Simulation summary

According to MS0, Rh2Al2Si in P-3m1 has a density of states within about 0.4 eV of the Fermi level of 0.385 states/eV per atom.
At the revTPSS level, hexagonal intermetallic BaFe₂Al₉ in No. 191 shows a density of states within about 0.4 eV of the Fermi level of 0.589 states/eV per atom.
At the HSE06 hybrid DFT level, monoclinic intermetallic Fe₃Ni₂Cu in No. 5 shows a density of states within about 0.4 eV of the Fermi level of 0.311 states/eV per atom, a spin polarisation near the Fermi level of -33.28 % and a largest spin moment on one atom of 3.273 μB.
According to HSE06 hybrid DFT, the neutral point defect V_C in trigonal Ta₂CN in No. 164 (calculated in a cell of 32 atoms) has a density of states within about 0.4 eV of the Fermi level of 0.299 states/eV per atom.
According to HSE06 hybrid DFT, a neutral Hf vacancy in HfTi5C3N3 in P4mm (48-atom cell) has a density of states within about 0.4 eV of the Fermi level of 0.198 states/eV per atom.
At the HSEsol level, the point defect As_Fe in orthorhombic iron boride (FeB) in No. 63 (1 out of 12) shows a density of states within about 0.4 eV of the Fermi level of 0.239 states/eV per atom, a spin polarisation near the Fermi level of -22.30 %, a net spin moment of the cell of 29.52 μB and a largest spin moment on one atom of 2.922 μB.
At the vdW-DF3-opt2 level, the point defect Au_Cu (site 3 of 3) in tetragonal intermetallic AgCu₃Zn₄ in No. 123 (1 out of 12) shows a density of states within about 0.4 eV of the Fermi level of 0.253 states/eV per atom.
At the GAM level, TaW in P-1 shows a density of states within about 0.4 eV of the Fermi level of 0.751 states/eV per atom.
According to r2SCAN+SOC, a neutral Bi vacancy (site 1 of 2) in InBi4Se7 in P-3m1 (36-atom cell) (remark: doubtful: the average over energy may be far from the value at the Fermi level itself, and can even change the other way) has a density of states within about 0.4 eV of the Fermi level of 0.123 states/eV per atom.
At the HISS level, tetragonal scandium zirconium telluride (ScZrTe) in No. 129 shows a density of states within about 0.4 eV of the Fermi level of 0.469 states/eV per atom.
At the DFT (PBEsol) level, cubic intermetallic Cu₅Sn in No. 216 shows a density of states within about 0.4 eV of the Fermi level of 0.386 states/eV per atom.
According to DFT (PBEsol), the neutral point defect Agᵢ in triclinic intermetallic Ag₇Al in No. 2 (calculated in a cell of 24 atoms) has a density of states within about 0.4 eV of the Fermi level of 0.259 states/eV per atom.
According to r2SCAN+SOC, the neutral point defect V_C (next to 6 Ti) in rhombohedral titanium molybdenum carbide (Ti₇MoC₄) in No. 160 (calculated in a cell of 24 atoms) has a density of states within about 0.4 eV of the Fermi level of 0.744 states/eV per atom.
At the r2SCAN meta-GGA level, the point defect Cd_Bi in trigonal intermetallic Zr₆PdBi₂ in No. 157 (1 out of 6) shows a density of states within about 0.4 eV of the Fermi level of 0.795 states/eV per atom.
At the DFT (PBEsol) level, the neutral point defect V_C (next to 3 Hf and 3 Ti) in trigonal TiHf₂C₂N in No. 156 (calculated in a cell of 24 atoms) shows a density of states within about 0.4 eV of the Fermi level of 0.270 states/eV per atom.
According to DFT (PBEsol), the point defect N_C (next to 3 Hf and 3 Ta) in rhombohedral vanadium hafnium tantalum carbide (V₂HfTa₂C₅) in No. 160 (1 out of 20) has a density of states within about 0.4 eV of the Fermi level of 0.392 states/eV per atom.